Crystal & Symmetry & System & Functional & Remark & Result \\
\hline
cubic Sc₂O₃ & - & V_Sc defect, lowest-energy structure taken separately for each charge & hybrid DFT (HSE06) & not checked against measurements & lowest eigenvalue of the elastic dipole tensor in charge state -3, with the Fermi level at the VBM (positive for lattice expansion) 9.3 eV; median eigenvalue of Pij for q = -3 and EF = Ev (positive = lattice expansion) 9.3 eV; largest principal value of the elastic dipole tensor in charge state -3 with the Fermi level at the VBM (positive for lattice expansion) 17.4 eV \\
Ga₂O₃ in the amorphous phase & - & Ga atom (bonded to 4 O; 3.97 Å from the defect) at an O vacancy holding two H (charge 0; as two H on metals; the missing O was bonded to 4 Ga; nearest metals Ga at 1.8 Å, Ga at 2.1 Å, Ga at 2.2 Å, Ga at 2.3 Å and Ga at 3.2 Å) & HSE06 on r2SCAN geometries & such values missed their lab check; a learned potential made the glass & NQCC C_Q for Ga-71 11.2 MHz \\
Si₀.₅Ge₀.₅(100)(2×1) with one Cl per dimer atom & - & etch step (*Si)2(*SiCl)GeCl → the surface without it + GeCl2(g) (GeCl2 leaving, with its neighbour's Cl), initial Ge site coordination: 1 Cl at 2.16 Å + 3 Si at 2.40/2.41/2.46 Å, A_cell = 1.22 nm² & RPBE//r2SCAN+rVV10 & r2SCAN+rVV10 missed its lab check on barriers; for the first to leave a perfect terrace; one random arrangement of the alloy; other bonds change too; the products lie above the transition state; the saddle covers only part of the step; the saddle may be that of another motion & kinetic barrier 3.10 eV; overall activation energy with desorption included, taken as the largest climb from any state to a later one 3.10 eV \\
isolated Pt atom on substrate-free 1T-PtSe₂ single layer with a cross-layer Se vacancy pair on nearest-neighbour top and bottom sites & - & - & HSE06+rVV10 on r2SCAN+rVV10 geometries & not checked against measurements; leaving the opening costs more & barrier to cross the sheet from its landing position 1.97 eV \\
single Fe atom on freestanding pristine monolayer WSe₂ in the 1H phase & - & - & rev-vdW-DF2 on r2SCAN+rVV10 geometries & the same calculation in r2SCAN+rVV10 missed its lab check; the saddle is unconfirmed & ΔETS for atom permeation, referenced to the gas-phase atom -0.60 eV \\
TS1 structure on the aqueous-phase pathway for Ga–O scission of GaF₂(H₂O)-OGa(OH)₂(H₂O) (a molecular model of Ga₂O₃) by the HF₂⁻ anion & - & 3 further explicit waters, etchant at 1 mol/L, a path on which the metal first binds the new group; at this point: Ga-F forms and H transfer & B3LYP-D4/C-PCM & - & Ga(central)–O(leaving) bond length 1.894 Å; imaginary frequency magnitude 92 1/cm; r(Ga–F, forming) 2.629 Å; angle between the incoming and leaving groups at the reaction center 78 deg \\
beryllium–sodium neutral-atom pair in isolation & - & minimum-energy electronic state among those found & scalar-relativistic r2SCAN & - & energy of the next electron configuration found above the lowest at 2 Å separation 0.14 eV; energy of the next electron configuration found above the lowest at 2.2 Å separation 0.38 eV; energy of the next electron configuration found above the lowest at 2.4 Å separation 0.57 eV; energy of the next electron configuration found above the lowest at 2.6 Å separation 0.73 eV \\
wurtzite Al0.75Sc0.25N with Ge on 18.8% of the cation sites and compensating vacancies on 6.25% of the cation sites & - & stress-free, one quasi-random Al24Sc12Ge9N48 cell, lowest unconstrained path found for polarization reversal in 48 formula units & DFT (r2SCAN) & not checked against measurements & barrier height for polarization switching 50.0 meV per formula unit \\
the reaction CCHCHC(C)CC* → CCHCHC(C)C* + C* on Ir(211) & - & - & r2SCAN+rVV10//rev-vdW-DF2 & the same calculation in rev-vdW-DF2 missed its lab check & reaction barrier measured from the adsorbed reactant 1.82 eV \\
ruthenium–cesium neutral-atom pair in isolation & - & lowest-lying state found, measured from the free-atom dissociation limit & scalar-relativistic ωB97M-V & not checked against measurements & pair potential V(r) at r = 2.4 Å -0.771 eV \\
LuSi & Cmcm, #63 & (100) single crystal, transport along [001], fully diffuse surface scattering (p = 0) & r2SCAN + a Boltzmann size-effect model & not checked against measurements; its bulk resistivity comes from a calculation that missed its lab check & square-wire resistivity at 295 K and 5 nm linewidth 16.9 μΩ·cm; square-wire resistivity at 295 K and 10 nm linewidth 13.1 μΩ·cm; square-wire resistivity at 295 K and 20 nm linewidth 11.1 μΩ·cm \\
CH₃CCHC(CH₂)O adsorbed on the Mo(110) surface & - & - & RPBE//rev-vdW-DF2 & the same calculation in rev-vdW-DF2 missed its lab check & reaction energy to form it from the gases CH₄, H₂O and H₂ 4.77 eV \\
the aqueous cleavage of the Si-Ge bond of Si(GeH3)3-GeH3 (a cluster model of SiGe) by water & - & 3 further explicit waters, in pure water, an alternative to the lowest path found, associative path & ωB97M-V/C-PCM//B3LYP-D4 & this method missed its lab check; ωB97M-V's barriers for Ge and SiGe are far above those from measured etch rates & largest free energy barrier at 25 °C measured from the reactants or any preceding minimum 151.6 kJ mol⁻¹ \\
a-SiOₓ (x = 1.5, Si₄₄O₆₆ model) & - & one H2 molecule & transition-state theory on r2SCAN+rVV10 & not checked against measurements; the glass is a bond-switching model; uncertain by an order of magnitude or more; a real film may be far more permeable & 5-cell median of log₁₀ permeability at 25 °C in the dilute limit, with permeability in mol·m/(m²·s·Pa) -19.3; 5-cell median of log₁₀ permeability at 200 °C in the dilute limit, with permeability in mol·m/(m²·s·Pa) -16.9; 5-cell median of log₁₀ permeability at 400 °C in the dilute limit, with permeability in mol·m/(m²·s·Pa) -15.7; 5-cell median of log₁₀ permeability at 900 °C in the dilute limit, with permeability in mol·m/(m²·s·Pa) -14.3 \\
the aqueous cleavage of the Si-O bond of SiF3-OSi(OH)3 (a cluster model of SiO2) by NH2O⁻ & - & 3 further explicit waters, etchant at 1 mol/L, associative path & ωB97M-V/C-PCM//B3LYP-D4 & this method missed its lab check; in ωB97M-V/SMD it lies below a neighboring minimum, so is no barrier from that side & G_rel(TS2) at 25 °C (Si–O bond making, isolated reactants = 0) -70.4 kJ mol⁻¹; free energy of the third activated complex (H transfer) relative to the sum of the individual reactant free energies at 25 °C -73.3 kJ mol⁻¹ \\
gaseous [FeBr2]2 & - & - & r2SCAN-D4//PBE0-D3(BJ) & a ground state's spin is unsure & energy of the nonet relative to the singlet 17.6 kJ/mol \\